Computed values

TeMoO6, freestanding sheet, keeping the WMoO6 lattice / PBE (remark: doubtful) / density of electronic states g(E) within roughly 0.2 eV on either side of the Fermi level: 0.215 states/eV per atom
Cu2NF [P-4m2], +3% biaxial strain in the (001) plane, other dimensions held / PBE / density of electronic states g(E) within roughly 0.2 eV on either side of the Fermi level: 0.365 states/eV per atom / average Fermi velocity: 3.264 10⁵ m/s / average in-plane stress (tensile positive): 5.281 GPa
SbCrO3 [P4mm], pressurized to 6 GPa / r²SCAN (remark: doubtful) / density of electronic states g(E) within roughly 0.2 eV on either side of the Fermi level: 0.045 states/eV per atom / degree of spin polarisation around E_F: 80.86 %
Ga2Cd3Ge3C2 [P-6m2], pressurized to 3 GPa / PBEsol / density of electronic states g(E) within roughly 0.2 eV on either side of the Fermi level: 0.446 states/eV per atom
Ba2SbVO6 [P4/mmm] / r²SCAN / density of electronic states g(E) within roughly 0.2 eV on either side of the Fermi level: 0.253 states/eV per atom / degree of spin polarisation around E_F: 81.45 % / maximum local spin moment: 1.261 Bohr magnetons
AuSbO2 [R-3m], pressurized to 10 GPa / PBE (remark: doubtful) / density of electronic states g(E) within roughly 0.2 eV on either side of the Fermi level: 0.071 states/eV per atom
TiNbN2 [P4/mmm], +0.8% biaxial strain in the (110) plane / r²SCAN / density of electronic states g(E) within roughly 0.2 eV on either side of the Fermi level: 0.479 states/eV per atom / energy difference ΔE with respect to the unstrained lattice: 2.714 meV/atom / average in-plane stress (tensile positive): 5.690 GPa
MoVSe2Te2 [P3m1] / LDA / density of electronic states g(E) within roughly 0.2 eV on either side of the Fermi level: 0.428 states/eV per atom / degree of spin polarisation around E_F: -19.04 % / maximum local spin moment: 0.562 Bohr magnetons
intermetallic CoNiCu [P3m1], uniaxially strained by -2.4% along [11-20] / PBEsol / density of electronic states g(E) within roughly 0.2 eV on either side of the Fermi level: 1.106 states/eV per atom / average Fermi velocity: 2.964 10⁵ m/s / degree of spin polarisation around E_F: -68.39 % / maximum local spin moment: 1.631 Bohr magnetons
rocksalt zirconium nitride, (001) biaxial strain, ε = +1.2% / PBEsol+SOC / density of electronic states g(E) within roughly 0.2 eV on either side of the Fermi level: 0.341 states/eV per atom / average Fermi velocity: 9.845 10⁵ m/s
intermetallic Fe4Co [R-3m], (0001) biaxial strain, ε = -2.4% / rSCAN (remark: doubtful) / density of electronic states g(E) within roughly 0.2 eV on either side of the Fermi level: 1.506 states/eV per atom
hexagonal tungsten mononitride [P-6m2], -2.25% biaxial strain parallel to (0001), zero out-of-plane strain / LDA / density of electronic states g(E) within roughly 0.2 eV on either side of the Fermi level: 0.459 states/eV per atom / average Fermi velocity: 7.768 10⁵ m/s / energy difference ΔE with respect to the unstrained lattice: 30.02 meV/atom / average in-plane stress (tensile positive): -22.88 GPa
C15 HfZn2 [Fd-3m] / vdW-DF-C09 (remark: doubtful: the average over energy may be far from the value at the Fermi level itself, and can even change the other way) / density of electronic states g(E) within roughly 0.2 eV on either side of the Fermi level: 1.142 states/eV per atom
Sn3SSe2 [P-3m1], on the lattice of Pb3SSe2 / PBEsol+SOC / density of electronic states g(E) within roughly 0.2 eV on either side of the Fermi level: 0.421 states/eV per atom
TiV4Mo [F-43m] / PBEsol / density of electronic states g(E) within roughly 0.2 eV on either side of the Fermi level: 1.355 states/eV per atom
Ru3PdGeSi3 [Pm] / r²SCAN / density of electronic states g(E) within roughly 0.2 eV on either side of the Fermi level: 0.444 states/eV per atom
titanium platinum selenide TiPtSe4 [P2/m], pressurized to 8 GPa / r2SCAN+rVV10 (remark: doubtful) / density of electronic states g(E) within roughly 0.2 eV on either side of the Fermi level: 0.180 states/eV per atom
ordered Cd0.5Mg0.5 [P-6m2], keeping the CdZn lattice / LDA / density of electronic states g(E) within roughly 0.2 eV on either side of the Fermi level: 0.255 states/eV per atom / average Fermi velocity: 12.34 10⁵ m/s / G_Hill: 39.32 GPa / aggregate Young's modulus Y (VRH): 105.2 GPa / C11: 215.0 GPa / C12: 105.1 GPa
Zr3HfC3N [R3m], (0001) biaxial strain, ε = +0.8% / r²SCAN / density of electronic states g(E) within roughly 0.2 eV on either side of the Fermi level: 0.153 states/eV per atom / energy difference ΔE with respect to the unstrained lattice: 2.602 meV/atom / average in-plane stress (tensile positive): 4.239 GPa
CdPb2SeTe2 [I4mm], (001) biaxial strain, ε = +1% / PW91 (remark: doubtful) / density of electronic states g(E) within roughly 0.2 eV on either side of the Fermi level: 0.053 states/eV per atom
intermetallic Hg2Cd [I4/mmm] / PBE / density of electronic states g(E) within roughly 0.2 eV on either side of the Fermi level: 0.308 states/eV per atom / average Fermi velocity: 10.82 10⁵ m/s
Hg2SbCl [R3m] / revPBE+D3(BJ) / density of electronic states g(E) within roughly 0.2 eV on either side of the Fermi level: 0.175 states/eV per atom / average Fermi velocity: 3.691 10⁵ m/s
titanium monosulfide [P6_3/mmc] / vdW-DF-C09 / density of electronic states g(E) within roughly 0.2 eV on either side of the Fermi level: 0.543 states/eV per atom
NiZn [R-3m] / PBEsol / density of electronic states g(E) within roughly 0.2 eV on either side of the Fermi level: 0.725 states/eV per atom / average Fermi velocity: 4.347 10⁵ m/s / total-energy difference E − E_P4/mmm: 120.8 meV/atom
lanthanum iron phosphide LaFe2P2 [I4/mmm] / PBEsol / density of electronic states g(E) within roughly 0.2 eV on either side of the Fermi level: 0.694 states/eV per atom
intermetallic CaGa2 [R-3m] / WC / density of electronic states g(E) within roughly 0.2 eV on either side of the Fermi level: 0.500 states/eV per atom / average Fermi velocity: 6.767 10⁵ m/s
LaSrCuTeO6 [F-43m] / r²SCAN (remark: doubtful) / density of electronic states g(E) within roughly 0.2 eV on either side of the Fermi level: 0.082 states/eV per atom
intermetallic NiW [P4/mmm] / AM05 / density of electronic states g(E) within roughly 0.2 eV on either side of the Fermi level: 0.908 states/eV per atom
B2 ScAl [Pm-3m], -0.5% biaxial strain in the (001) plane / optB88-vdW / density of electronic states g(E) within roughly 0.2 eV on either side of the Fermi level: 0.423 states/eV per atom / average Fermi velocity: 4.380 10⁵ m/s / energy difference ΔE with respect to the unstrained lattice: 0.126 meV/atom / average in-plane stress (tensile positive): -0.212 GPa
barium tantalum sulfide BaTaS3 [P6_3/mmc] / r²SCAN / density of electronic states g(E) within roughly 0.2 eV on either side of the Fermi level: 0.268 states/eV per atom / G_Hill: 12.30 GPa / aggregate Young's modulus Y (VRH): 34.32 GPa / C11: 87.76 GPa / C12: 35.63 GPa / C13: 22.12 GPa
zirconium platinum nickel germanide ZrPt2NiGe4 [Pm], uniaxially strained by -1% along [010] / PBEsol / density of electronic states g(E) within roughly 0.2 eV on either side of the Fermi level: 0.501 states/eV per atom / energy difference ΔE with respect to the unstrained lattice: 0.447 meV/atom / tension-positive uniaxial stress: -0.955 GPa
zirconium titanium vanadium silicide Zr2TiVSi4 [Pmm2] / LAK / density of electronic states g(E) within roughly 0.2 eV on either side of the Fermi level: 0.450 states/eV per atom